First-principles data

## RhTi3C2 [P6_3/mmc, no. 194]
r2SCAN meta-GGA results
states at the Fermi level: 0.31 per eV per atom